amorphous In-Ga-O with In:Ga = 1:5, O atom (bonded to 1 In and 2 Ga; 3.69 Å from the defect) at interstitial H (charge -1; as a hydroxyl; nearest metals Ga at 2.2 Å, Ga at 2.3 Å, In at 2.7 Å, Ga at 3.3 Å and Ga at 3.6 Å)
functional: r2SCAN meta-GGA
remark: not checked against measurements; a learned potential made the glass; the structure isn't a minimum in HSE06; it may ionize in a larger cell; metals trap two of the electrons, and in HSE06 such forms are almost never as stable as charge +1; without the cell's charged background, about 0.2 eV higher per unit of positive charge; with the core hole its sign may differ
initial-state ΔBE(O 1s) vs. the O mean in the defect-free film: 0.09 eV
change in the atom's initial-state O 1s binding energy on introducing the defect: -0.16 eV

amorphous In-Ga-O with In:Ga = 3:1, O atom (bonded to 2 In and 1 Ga; 3.19 Å from the defect) at an O vacancy (charge +2; the missing O was bonded to 3 In; nearest metals In at 2.2 Å, In at 2.3 Å, In at 2.4 Å, Ga at 3.6 Å and Ga at 3.8 Å)
functional: r2SCAN meta-GGA
remark: not checked against measurements; a learned potential made the glass; includes a lasting rearrangement of the glass; without the cell's charged background, about 0.2 eV higher per unit of positive charge; with the core hole its sign may differ
initial-state ΔBE(O 1s) vs. the O mean in the defect-free film: 0.29 eV
change in the atom's initial-state O 1s binding energy on introducing the defect: 0.25 eV

amorphous In2O3, O atom (bonded to 3 In; 3.83 Å from the defect) at an O vacancy (charge +2; the missing O was bonded to 4 In; nearest metals In at 2.2 Å, In at 2.6 Å, In at 2.7 Å, In at 2.8 Å and In at 3.6 Å)
functional: r2SCAN meta-GGA
remark: not checked against measurements; a learned potential made the glass; includes a lasting rearrangement of the glass; without the cell's charged background, about 0.2 eV higher per unit of positive charge; with the core hole its sign may differ
initial-state ΔBE(O 1s) vs. the O mean in the defect-free film: 0.04 eV
change in the atom's initial-state O 1s binding energy on introducing the defect: -0.18 eV

amorphous Ga-Zn oxide (Ga:Zn = 2:1), O atom (bonded to 2 Ga and 1 Zn; 2.74 Å from the defect) at an O vacancy (charge 0; the missing O was bonded to 2 Ga and 1 Zn; nearest metals Ga at 1.5 Å, Ga at 1.6 Å, Zn at 1.6 Å, Zn at 3.7 Å and Ga at 3.8 Å)
functional: r2SCAN meta-GGA
remark: not checked against measurements; a learned potential made the glass; with the core hole its sign may differ
initial-state ΔBE(O 1s) vs. the O mean in the defect-free film: 0.09 eV
change in the atom's initial-state O 1s binding energy on introducing the defect: 0.09 eV

amorphous indium gallium zinc oxide with an atomic ratio of In:Ga:Zn = 3:2:1, O atom (bonded to 4 In; 3.36 Å from the defect) at interstitial H (charge +1; as a hydroxyl; nearest metals In at 2.5 Å, In at 2.5 Å, In at 2.6 Å, In at 3.1 Å and Ga at 3.3 Å)
functional: r2SCAN meta-GGA
remark: not checked against measurements; a learned potential made the glass; without the cell's charged background, about 0.2 eV higher per unit of positive charge; with the core hole its sign may differ
initial-state ΔBE(O 1s) vs. the O mean in the defect-free film: -0.16 eV
change in the atom's initial-state O 1s binding energy on introducing the defect: 0.02 eV

amorphous Ga2O3, O atom (bonded to 3 Ga; 2.32 Å from the defect) at interstitial H (charge -1; as H on metal; nearest metals Ga at 1.5 Å, Ga at 2.6 Å, Ga at 3.4 Å, Ga at 3.4 Å and Ga at 3.5 Å)
functional: r2SCAN meta-GGA
remark: not checked against measurements; a learned potential made the glass; usually not the lowest form at this charge; without the cell's charged background, about 0.2 eV higher per unit of positive charge; with the core hole its sign may differ
initial-state ΔBE(O 1s) vs. the O mean in the defect-free film: -0.44 eV
change in the atom's initial-state O 1s binding energy on introducing the defect: -0.30 eV

amorphous In-Ga-O with In:Ga = 2:1, O atom (bonded to 2 In and 2 Ga; to 3 In and 2 Ga without the defect; 3.24 Å from the defect) at an O vacancy holding two H (charge 0; as two H on metals; the missing O was bonded to 2 In and 2 Ga; nearest metals Ga at 2.0 Å, Ga at 2.0 Å, In at 2.6 Å, In at 2.6 Å and Ga at 3.5 Å)
functional: r2SCAN meta-GGA
remark: not checked against measurements; a learned potential made the glass; with the core hole its sign may differ
initial-state ΔBE(O 1s) vs. the O mean in the defect-free film: 0.19 eV
change in the atom's initial-state O 1s binding energy on introducing the defect: 0.06 eV

amorphous In-Ga-Zn oxide (In:Ga:Zn = 1:1:2), O atom (bonded to 1 In and 3 Zn; 3.78 Å from the defect) at an O vacancy holding one H (charge -1; as H on metal; the missing O was bonded to 1 In and 3 Zn; nearest metals Zn at 1.7 Å, In at 1.8 Å, Zn at 2.2 Å, Zn at 2.5 Å and Zn at 3.5 Å)
functional: r2SCAN meta-GGA
remark: not checked against measurements; a learned potential made the glass; it may ionize in a larger cell; metals trap two of the electrons, and in HSE06 such forms are almost never as stable as charge +1; without the cell's charged background, about 0.2 eV higher per unit of positive charge; with the core hole its sign may differ
initial-state ΔBE(O 1s) vs. the O mean in the defect-free film: 0.10 eV
change in the atom's initial-state O 1s binding energy on introducing the defect: 0.08 eV

amorphous indium gallium zinc oxide with an atomic ratio of In:Ga:Zn = 4:2:3, O atom (bonded to 2 In and 2 Ga; 3.20 Å from the defect) at an O vacancy with one H 3.4 Å away (charge -1; as H on metal; the missing O was bonded to 1 In, 1 Ga and 2 Zn; the metals nearest to the vacant site are In at 1.4 Å, In at 2.1 Å, In at 2.1 Å, Zn at 3.0 Å and Ga at 3.4 Å)
functional: r2SCAN meta-GGA
remark: not checked against measurements; a learned potential made the glass; metals trap two of the electrons, and in HSE06 such forms are almost never as stable as charge +1; without the cell's charged background, about 0.2 eV higher per unit of positive charge; with the core hole its sign may differ
initial-state ΔBE(O 1s) vs. the O mean in the defect-free film: -0.38 eV
change in the atom's initial-state O 1s binding energy on introducing the defect: 0.04 eV

amorphous In-Zn-O with In:Zn = 1:1, O atom (neighbours Zn at 1.99 Å (which has 4 O), In at 2.10 Å (6 O), In at 2.23 Å (6 O), In at 2.28 Å (5 O)), no defects, quench #5
functional: r2SCAN meta-GGA
remark: not checked against measurements; a learned potential made the glass
initial-state ΔBE(O 1s) vs. the O mean in the defect-free film: -0.02 eV

amorphous Ga-Zn oxide (Ga:Zn = 1:5), O atom (bonded to 4 Zn; 3.17 Å from the defect) at an O vacancy (charge 0; the missing O was bonded to 4 Zn; nearest metals Zn at 1.6 Å, Zn at 1.7 Å, Zn at 1.7 Å, Zn at 2.0 Å and Zn at 3.1 Å)
functional: r2SCAN meta-GGA
remark: not checked against measurements; a learned potential made the glass; with the core hole its sign may differ
initial-state ΔBE(O 1s) vs. the O mean in the defect-free film: 0.50 eV
change in the atom's initial-state O 1s binding energy on introducing the defect: -0.04 eV

amorphous In-Ga-Zn oxide (In:Ga:Zn = 1:4:1), O atom (bonded to 1 In and 2 Ga; 2.72 Å from the defect) at an O vacancy holding one H (charge -1; as H on metal; the missing O was bonded to 1 In and 2 Ga; nearest metals Ga at 1.8 Å, Ga at 2.0 Å, In at 2.5 Å, Zn at 3.3 Å and Ga at 3.4 Å)
functional: r2SCAN meta-GGA
remark: not checked against measurements; a learned potential made the glass; it may ionize in a larger cell; metals trap two of the electrons, and in HSE06 such forms are almost never as stable as charge +1; without the cell's charged background, about 0.2 eV higher per unit of positive charge; with the core hole its sign may differ
initial-state ΔBE(O 1s) vs. the O mean in the defect-free film: 0.14 eV
change in the atom's initial-state O 1s binding energy on introducing the defect: -0.12 eV

amorphous Ga-Zn oxide (Ga:Zn = 1:1), O atom (bonded to 1 Ga and 2 Zn; 3.56 Å from the defect) (the lower in shift of 2 such) at an O vacancy holding one H (charge +1; as H on metal; the missing O was bonded to 2 Ga and 1 Zn; nearest metals Ga at 1.8 Å, Zn at 2.0 Å, Ga at 2.8 Å, Ga at 3.5 Å and Ga at 3.6 Å)
functional: r2SCAN meta-GGA
remark: not checked against measurements; a learned potential made the glass; without the cell's charged background, about 0.2 eV higher per unit of positive charge; with the core hole its sign may differ
initial-state ΔBE(O 1s) vs. the O mean in the defect-free film: -0.57 eV
change in the atom's initial-state O 1s binding energy on introducing the defect: 0.04 eV

amorphous indium gallium zinc oxide with an atomic ratio of In:Ga:Zn = 10:1:1, O atom (bonded to 3 In and 1 Zn; 3.62 Å from the defect) at an O vacancy holding two H (charge 0; as two H on metals; the missing O was bonded to 2 Ga and 1 Zn; nearest metals Ga at 1.6 Å, Ga at 2.1 Å, Zn at 2.1 Å, Ga at 3.2 Å and In at 3.5 Å)
functional: r2SCAN meta-GGA
remark: not checked against measurements; a learned potential made the glass; includes a lasting rearrangement of the glass; with the core hole its sign may differ
initial-state ΔBE(O 1s) vs. the O mean in the defect-free film: 0.49 eV
change in the atom's initial-state O 1s binding energy on introducing the defect: 0.10 eV

amorphous In-Zn oxide (In:Zn = 2:1), O atom (bonded to 2 In and 2 Zn; 3.79 Å from the defect) at an O vacancy (charge 0; the missing O was bonded to 3 In and 1 Zn; nearest metals Zn at 1.8 Å, In at 1.8 Å, In at 2.5 Å, In at 2.7 Å and Zn at 3.8 Å)
functional: r2SCAN meta-GGA
remark: not checked against measurements; a learned potential made the glass; with the core hole its sign may differ
initial-state ΔBE(O 1s) vs. the O mean in the defect-free film: 0.01 eV
change in the atom's initial-state O 1s binding energy on introducing the defect: -0.01 eV

amorphous In-Zn-O with In:Zn = 5:1, O atom (bonded to 2 In and 1 Zn; to 3 In and 1 Zn without the defect; 3.50 Å from the defect) at an O vacancy holding one H (charge +1; as H on metal; the missing O was bonded to 4 In; nearest metals In at 2.0 Å, In at 2.4 Å, In at 2.5 Å, In at 2.7 Å and Zn at 3.1 Å)
functional: r2SCAN meta-GGA
remark: not checked against measurements; a learned potential made the glass; without the cell's charged background, about 0.2 eV higher per unit of positive charge; with the core hole its sign may differ
initial-state ΔBE(O 1s) vs. the O mean in the defect-free film: -0.49 eV
change in the atom's initial-state O 1s binding energy on introducing the defect: -0.17 eV

amorphous Ga-Zn oxide (Ga:Zn = 1:2), O atom (bonded to 1 Ga and 3 Zn; 2.62 Å from the defect) at an O vacancy holding one H (charge -1; as H on metal; the missing O was bonded to 1 Ga and 2 Zn; nearest metals Zn at 1.5 Å, Ga at 1.6 Å, Zn at 1.9 Å, Ga at 3.2 Å and Zn at 3.2 Å)
functional: r2SCAN meta-GGA
remark: not checked against measurements; a learned potential made the glass; metals trap two of the electrons, and in HSE06 such forms are almost never as stable as charge +1; without the cell's charged background, about 0.2 eV higher per unit of positive charge; with the core hole its sign may differ
initial-state ΔBE(O 1s) vs. the O mean in the defect-free film: -0.42 eV
change in the atom's initial-state O 1s binding energy on introducing the defect: -0.09 eV

amorphous indium gallium zinc oxide with an atomic ratio of In:Ga:Zn = 3:1:1, O atom (bonded to 2 In and 2 Ga; 2.77 Å from the defect) at an O vacancy holding two H (charge +2; as one H on metal and a hydroxyl; the missing O was bonded to 1 In and 2 Ga; nearest metals Ga at 1.9 Å, Ga at 2.2 Å, In at 2.8 Å, In at 3.4 Å and In at 3.5 Å)
functional: r2SCAN meta-GGA
remark: not checked against measurements; a learned potential made the glass; without the cell's charged background, about 0.2 eV higher per unit of positive charge; with the core hole its sign may differ
initial-state ΔBE(O 1s) vs. the O mean in the defect-free film: 0.63 eV
change in the atom's initial-state O 1s binding energy on introducing the defect: 0.29 eV

amorphous In-Ga-Zn oxide (In:Ga:Zn = 2:1:3), O atom (bonded to 1 In and 3 Zn; 3.13 Å from the defect) at an O vacancy holding one H (charge -1; as H on metal; the missing O was bonded to 2 In and 2 Zn; nearest metals Zn at 1.8 Å, Zn at 1.9 Å, In at 2.4 Å, In at 3.1 Å and Zn at 3.5 Å)
functional: r2SCAN meta-GGA
remark: not checked against measurements; a learned potential made the glass; the structure isn't a minimum in HSE06; it may ionize in a larger cell; metals trap two of the electrons, and in HSE06 such forms are almost never as stable as charge +1; without the cell's charged background, about 0.2 eV higher per unit of positive charge; with the core hole its sign may differ
initial-state ΔBE(O 1s) vs. the O mean in the defect-free film: 0.22 eV
change in the atom's initial-state O 1s binding energy on introducing the defect: 0.07 eV

low-density amorphous InGaZnO₄ (4.75 g/cm³), O atom (bonded to 1 In, 1 Ga and 1 Zn; 3.06 Å from the defect) at an O vacancy (charge 0; the missing O was bonded to 2 In and 1 Ga; nearest metals Ga at 1.4 Å, In at 2.0 Å, In at 2.0 Å, Ga at 3.1 Å and Zn at 3.1 Å)
functional: r2SCAN meta-GGA
remark: not checked against measurements; a learned potential made the glass; with the core hole its sign may differ
initial-state ΔBE(O 1s) vs. the O mean in the defect-free film: -0.26 eV
change in the atom's initial-state O 1s binding energy on introducing the defect: -0.44 eV

amorphous In-Ga-Zn oxide (In:Ga:Zn = 2:3:1), O atom (bonded to 2 In, 1 Ga and 1 Zn; 2.90 Å from the defect) at an O vacancy holding one H (charge -1; as H on metal; the missing O was bonded to 3 In and 1 Ga; nearest metals Ga at 2.0 Å, In at 2.3 Å, In at 2.3 Å, In at 2.4 Å and Ga at 2.8 Å)
functional: r2SCAN meta-GGA
remark: not checked against measurements; a learned potential made the glass; it may ionize in a larger cell; metals trap two of the electrons, and in HSE06 such forms are almost never as stable as charge +1; includes a lasting rearrangement of the glass; without the cell's charged background, about 0.2 eV higher per unit of positive charge; with the core hole its sign may differ
initial-state ΔBE(O 1s) vs. the O mean in the defect-free film: -0.40 eV
change in the atom's initial-state O 1s binding energy on introducing the defect: 0.08 eV

amorphous In-Ga oxide (In:Ga = 1:2), O atom (bonded to 1 In and 2 Ga; 2.44 Å from the defect) at an O vacancy (charge 0; the missing O was bonded to 3 Ga; nearest metals Ga at 1.5 Å, In at 2.2 Å, Ga at 2.8 Å, Ga at 2.9 Å and Ga at 3.4 Å)
functional: r2SCAN meta-GGA
remark: not checked against measurements; a learned potential made the glass; with the core hole its sign may differ
initial-state ΔBE(O 1s) vs. the O mean in the defect-free film: -0.05 eV
change in the atom's initial-state O 1s binding energy on introducing the defect: 0.41 eV

amorphous In-Zn oxide (In:Zn = 1:3), O atom (bonded to 1 In and 3 Zn; 3.88 Å from the defect) at interstitial H (charge -1; as a hydroxyl; nearest metals Zn at 2.4 Å, Zn at 2.4 Å, Zn at 2.7 Å, Zn at 2.8 Å and Zn at 2.9 Å)
functional: r2SCAN meta-GGA
remark: not checked against measurements; a learned potential made the glass; it may ionize in a larger cell; metals trap two of the electrons, and in HSE06 such forms are almost never as stable as charge +1; includes a lasting rearrangement of the glass; without the cell's charged background, about 0.2 eV higher per unit of positive charge; with the core hole its sign may differ
initial-state ΔBE(O 1s) vs. the O mean in the defect-free film: 0.00 eV
change in the atom's initial-state O 1s binding energy on introducing the defect: 0.14 eV

amorphous indium gallium zinc oxide with an atomic ratio of In:Ga:Zn = 1:2:1, O atom (bonded to 2 Ga and 1 Zn; 3.86 Å from the defect) at interstitial H (charge -1; as a hydroxyl; nearest metals Ga at 2.4 Å, Ga at 2.4 Å, In at 2.8 Å, Ga at 2.9 Å and Ga at 3.0 Å)
functional: r2SCAN meta-GGA
remark: not checked against measurements; a learned potential made the glass; it may ionize in a larger cell; metals trap two of the electrons, and in HSE06 such forms are almost never as stable as charge +1; includes a lasting rearrangement of the glass; without the cell's charged background, about 0.2 eV higher per unit of positive charge; with the core hole its sign may differ
initial-state ΔBE(O 1s) vs. the O mean in the defect-free film: 0.32 eV
change in the atom's initial-state O 1s binding energy on introducing the defect: 0.24 eV